Simulation summary

Within ωB97M-V//ωB97X-D3(BJ), the reactant adduct in the vapor-phase protolysis step TiBr4 + CH3OH → Ti(CH3O)Br3 + HBr (calculated as a singlet) (remark: not checked against measurements) is found to have an enthalpy relative to the separated reactants at 298 K of -46.7 kJ/mol.

Within r²SCAN, the perfect 0° (screw) dislocation in AlSb (aluminium antimonide) [F-43m, #216] (Burgers vector 1/2⟨110⟩, line along ⟨110⟩, core structure: shuffle set, in the middle of a six-membered ring, dipole array with cores 21 Å apart) (remark: not checked against measurements) is found to have a minimum bond angle at the core of 90 deg, a widest bond angle at the dislocation core of 131 deg, a lowest Voronoi volume change per atom with respect to the bulk, dislocation core of -2.3 % and a max. ΔV/V_bulk of the atomic Voronoi cells at the core of 1.0 %.

Ag2GeLi [Fm-3m, #225] (DFT-r2SCAN optimised crystal structure) was studied in HSE06 + Boltzmann transport with a constant relaxation time (remark: the same calculation in r2SCAN missed its lab check on Hall coefficients for a constant mean free path), where its ordinary low-field Hall coefficient R_H at 295 K (negative for electrons) equals 1.97 ×10⁻¹⁰ m³/C.

The reaction H* + H* → H2(g) (recombinative desorption) at the two atoms of one dimer (Ge-H and Ge-H) on H-passivated Ge(001)-(2×1) (A = 2.56 nm² per surface cell) was studied in r2SCAN+rVV10 (remark: this method missed its lab check on barriers), where its forward activation energy equals 2.14 eV and its reverse activation energy from the adsorbed products equals 0.79 eV.

Within rev-vdW-DF2, the reaction Ru(CH3CH)Cp(CO)2* → RuCp(CO)2* + CH3CH* on Ru(10-11) (remark: this method puts whole depositions too far uphill) is found to have a ΔE_rxn (species adsorbed separately) of -0.66 eV.

Hf_Si in β-trisilicon tetranitride was studied in r2SCAN with HSE06 band edges (remark: spin-orbit coupling matters here, and is left out; less sure for a partly filled d or f shell; the host's gap may be too narrow), where its acceptor ionization energy (1-/0) equals 4.79 eV, its charge-state transition level (1-/0) under the CBM equals 0.98 eV, its charge-state transition level (2-/1-) referenced to the VBM equals 5.13 eV and its charge-state transition level (2-/1-) under the CBM equals 0.63 eV.

the gas-phase reaction Te(OH)2 → Te(OH) + OH was studied in a collision-limit estimate on r2SCAN-D4//PBE0-D3(BJ) (remark: not checked against measurements), where its maximum possible log10 k∞ at 200 °C, k∞ in s⁻¹ equals -12.9, its maximum possible log10 k∞ at 300 °C, k∞ in s⁻¹ equals -7.6 and its maximum possible log10 k∞ at 400 °C, k∞ in s⁻¹ equals -3.8.

wurtzite AlN containing 8.33 at.% boron relative to total cations ((0001) film, in-plane biaxial strain -2%, a single quasi-random Al44B4N48 configuration, best (lowest) unconstrained path found for reversing P in 48 f.u.) was studied in r2SCAN+rVV10, where its cell volume per cation at the saddle point equals 19.75 Å³, its c/a ratio in the transition-state geometry equals 1.689 and its calculated E_g (at the transition state) equals 4.7 eV.

Sb in place of one Mo atom in the top plane of the Mo(110) surface was studied in rev-vdW-DF2 (remark: this method missed its lab check on pure metals), where its E_form(Sb_Mo) with respect to SbH3(g) − 3/2 H2(g) and solid Mo equals -3.34 eV and its segregation energy E_seg with respect to the same type of site at a depth of 4.4 Å (negative if this site is favoured) equals -2.68 eV.

Within RPBE//r2SCAN+rVV10, the reaction H2S(g) → S(surface) + H2(g) on initially unpassivated NiAl(110) with sulfur adsorbed to an areal density of 13.0 atoms/nm² (surface area of 0.92 nm² per cell) (remark: r2SCAN+rVV10 missed its lab check; a rebuilt layer, which a real surface needn't reach) is found to have an avg. reaction energy, zero to current coverage of -0.66 eV.

a single Ge dopant replacing a host atom 2.5 Å under the Cu(110) surface was studied in r2SCAN+rVV10 on rescaled rev-vdW-DF2 geometries (remark: the same calculation in rev-vdW-DF2 missed its lab check on pure metals), where its substitution energy of Ge for Cu relative to bulk Ge and bulk Cu equals 0.06 eV and its segregation energy E_seg with respect to the same type of site at a depth of 3.7 Å (negative if this site is favoured) equals 0.03 eV.

Within r2SCAN+rVV10, one H2 molecule in amorphous-phase TiO2 (guest at the saddle point in one glass model's migration bottleneck, inside a ring with 5 Ti and 5 O members, centred 1.83 Å from the nearest atom before gas insertion, tightest contact H to O 1.97 Å) (remark: a learned potential made the glass; for the intact gas, which may also react with the glass) is found to have a harmonic vibrational frequency of the guest's highest mode with the glass atoms frozen of 4400 cm⁻¹, an ω_harm of the guest (2nd highest mode, fixed host) of 960 cm⁻¹, a 3rd highest harmonic frequency of the guest (host atoms fixed) of 870 cm⁻¹, a 4th highest harmonic vibrational wavenumber of the guest in the rigid glass of 770 cm⁻¹ and a 5th highest harmonic vibrational wavenumber of the guest in the rigid glass of 480 cm⁻¹.

The Ge_Si-C_Si complex in α-quartz silicon dioxide [P3221, #154] (charge +1, spin 1/2, about C1 symmetry, nucleus: Si with 4 O at 1.61 to 1.62 Å, 4.17 Å from the atom with the most spin) was studied in r2SCAN on HSE06 geometries (remark: the isotropic part lacks core polarization), where its isotropic ²⁹Si hyperfine parameter A_iso equals 1.37 MHz and its ²⁹Si anisotropic HFCC A_aniso (A∥ = A_iso + 2A_aniso) equals -0.17 MHz.

Within r2SCAN+rVV10, the reaction In(CH3)3(g) → In(CH3)2* + CH3* (dissociative adsorption; In(CH3)2 goes to the N atom and CH3 to the Al atom) at two bonded surface atoms (bare Al and bare N) on clean AlN (11-20) facet (A = 1.07 nm² per surface cell) (remark: the saddle covers only part of the step) is found to have a Bader net atomic charge on the reacting N atom, transition state of -2.34 e, a Bader net atomic charge on the reacting Al atom, transition state of 2.47 e, a Bader net atomic charge on the reacting In atom, transition state of 1.34 e and a Bader net atomic charge on the reacting C atom, transition state of -0.44 e.

A surface Si atom (bonded to 3 Co and 3 Si, and to C of the adsorbate; level with the adsorbate-free surface's top heavy atom) beside reacted ZnMe2 (split into CH3Zn (on Co) and CH3 (on Si)) on adsorbate-free CoSi2(111) cut to expose an intact Si-Co-Si sandwich layer (areal coverage of 0.91 per square nanometer) was studied in r2SCAN on r2SCAN+rVV10 geometries (remark: other products may be lower), where its Bader atomic charge q(Si) in the electronic ground state equals 1.07 e and its Bader charge of Si with the core hole (hole charge included) equals 0.02 e.

Within HSE06 on r2SCAN geometries, an In atom (neighbours O at 2.17, 2.24, 2.24, 2.24 and 2.31 Å; nearest metal Ga at 2.96 Å; 1.95 Å from the defect) with the most spin in its sphere at an O vacancy holding one H (charge 0; as H on metal; the missing O was bonded to 4 In; nearest metals In at 1.9 Å, In at 2.0 Å, In at 2.4 Å, In at 3.8 Å and In at 3.8 Å) in amorphous In-Ga oxide (In:Ga = 3:1) (remark: a learned potential made the glass; it may ionize in a larger cell; this form is never the stable one in HSE06) is found to have a s-orbital spin population in the atom's PAW sphere of 0.156 electrons, an α minus β p-electron population in the atom's PAW sphere of 0.060 electrons and an on-site d spin population (PAW sphere) of 0.007 electrons.

H2O adsorbed on a full inhibitor layer of acetic acid (bound by AcOH + OH* → C2H3O2* + H2O; 4.5 per nm²) on hydroxylated monoclinic ZrO2(-111), with 4.5 bridging OH per nm² (1.33 nm² cell) was studied in transition-state theory on ωB97M-V//r2SCAN+rVV10 (remark: r2SCAN+rVV10 missed its lab check on layers' densities and losses), where its Arrhenius desorption activation energy of the intact molecule at 250 °C equals 1.13 eV, its log10(k_des/s⁻¹) for molecular desorption at 150 °C equals 3.0, its log10(k_des/s⁻¹) for molecular desorption at 250 °C equals 5.6, its log10(k_des/s⁻¹) for molecular desorption at 350 °C equals 7.3 and its log10(k_des/s⁻¹) for molecular desorption at 450 °C equals 8.5.

An O atom (bonded to 1 In and 2 Ga; 2.67 Å from the defect) at an O vacancy (charge 0; the missing O was bonded to 4 Ga; nearest metals Ga at 1.3 Å, Ga at 1.6 Å, Ga at 2.3 Å, Ga at 2.3 Å and Ga at 3.4 Å) in amorphous In-Ga oxide (In:Ga = 1:5) was studied in r²SCAN (remark: such values missed their lab check; a learned potential made the glass), where its ¹⁷O quadrupole coupling constant (C_Q) equals 4.45 MHz and its electric field gradient asymmetry parameter equals 0.87.

HCl attack on a Ge(OH)2F-OSiH3 cluster representing oxidized SiGe with Ge–O bond rupture in aqueous medium (associative mechanism, 3 additional explicit waters, preformed etchant complex at 1 mol/L) was studied in LC-ωPBE-D3(BJ)/SMD//B3LYP-D4 (remark: this method missed its lab check; the change with temperature is unreliable), where its log10 of the pseudo-first-order Eyring rate constant per bond in s⁻¹ at 80 °C and 1 mol/L preassociated etchant equals 6.6.

hexagonal cuprous phosphide was studied in optB88-vdW//rev-vdW-DF2 (remark: not checked against measurements), where its enthalpy of formation (from solid Cu and black phosphorus) equals 0.0 eV/atom.

Within ωB97M-V without VV10//ωB97X-D3(BJ), gaseous Cu(acac)(CNMe) (name: (acetylacetonato)(methyl isocyanide)copper) (remark: not checked against measurements) is found to have an orientationally averaged static electronic polarizability of 19.5 Å³.

An H atom (neighbours Zn at 1.78 Å (which has 4 O), Zn at 1.91 Å (4 O), In at 2.09 Å (5 O), Zn at 2.15 Å (5 O); nearest O at 2.14 and 2.27 Å) with the most spin in its sphere at interstitial H (charge 0; as H on metal; nearest metals Zn at 1.8 Å, Zn at 1.9 Å, In at 2.1 Å, Zn at 2.1 Å and In at 3.2 Å) in amorphous In-Ga-Zn oxide (In:Ga:Zn = 5:1:6) was studied in HSE06 on r2SCAN geometries (remark: a learned potential made the glass; the structure isn't a minimum in HSE06; this form is never the stable one in HSE06), where its s-orbital spin population in the atom's PAW sphere equals 0.202 electrons.

Within HSE06, Ti on Ga's site next to a vacancy of Ga in β-Ga2O3 [C2/m] (charge 0, spin 1, on the Ga site with 4 O at a mean 1.84 Å and the Ga site with 4 O at a mean 1.84 Å, about C2h symmetry) is found to have a total spin population on the Ga atoms of -0.03 electrons, a total spin population on the O atoms of 2.03 electrons and a total spin population on the Ti atoms of 0.00 electrons.

Within ωB97M(2)//PBE0-D3(BJ), the gas-phase reaction SnCl3(StBu) → SnCl3 + StBu (remark: not checked against measurements) is found to have a BDE at 298 K of 283.8 kJ/mol.

Within r2SCAN+rVV10, a cluster of 2 Pt atoms on pristine, unpassivated wurtzite ZnO(10-10) (lowest-energy flat-lying configuration) is found to have a shortest intracluster Pt–Pt distance of 2.47 Å, a d_min to surface O of 2.04 Å, a Bader net charge on the supported cluster (positive = electron-deficient) of -0.03 e, a net Hirshfeld spin moment of the cluster of 1.7 Bohr magnetons and a metal–support adhesion energy of the whole cluster, with the free cluster held in its adsorbed shape (positive if bound) of 3.99 eV.

The reaction PH3(g) → PH2* + H* (dissociative adsorption; PH2 goes to the Si atom and H to the C atom) at an atom of a step's edge and a top atom bonded to it (bare Si and bare C) on otherwise hydrogen-terminated 4H-SiC(000-1) surface with steps one bilayer high (A = 2.62 nm² per surface cell) was studied in rev-vdW-DF2//r2SCAN+rVV10 (remark: not checked against measurements), where its adsorption energy of the reactant before it reacts (negative values mean binding) equals -0.73 eV and its reaction energy relative to the separated reactants equals -2.76 eV.

Within r2SCAN+rVV10, the reaction Si-C + NH3 → Si-NH2 + H-C of one molecule with one Si-C bond in a-SiCN:H (21 at.% H, Si46N32C26H28) (at the bond site of the lowest-energy saddle point identified) (remark: barely checked against measurements; the glass is a bond-switching model; this glass's gap and easiest reactions may be those of defects; probably about 0.2 eV too low, to judge by coupled cluster on molecules) is found to have an activation energy E_a from the lowest-energy pre-reaction state at the bond of 0.60 eV.

Within r2SCAN + spin-orbit coupling, Be17Zr2 [R-3m, #166] (DFT-r2SCAN optimised crystal structure) is found to have an average Fermi velocity of 6.55 ×10⁵ m/s.

Within ωB97M-V without VV10//ωB97X-D3(BJ), gaseous W(SiMe3)F5 (name: pentafluoro(trimethylsilyl)tungsten) is found to have a dipole moment of 3.24 D.

Within HSE06, silicon-doped wurtzite AlN (6.25% of the cation sites) with 2.08% compensating cation vacancies (zero pressure, one Al44Si3N48 SQS, single-domain state) (remark: not checked against measurements) is found to have a stress-form piezoelectric constant (e33) of 1.53 C/m2, a stress-form piezoelectric constant (e31) of -0.58 C/m2, a stress-form piezoelectric constant (e15) of -0.33 C/m2 and an e31,f of -1.02 C/m2.

Within ωB97M-V//ωB97X-D3(BJ), the gas-phase dissociative ionization e⁻ + AlHPh → AlH⁺ + Ph + 2 e⁻ (remark: not checked against measurements) is found to have an E_th (thermochemical, 0 K) of 10.47 eV.

gaseous GaH2(AsH3) (name: (arsine)dihydridogallium) was studied in ωB97M-V without VV10//ωB97X-D3(BJ) (remark: not checked against measurements), where its orientationally averaged static electronic polarizability equals 12.1 Å³.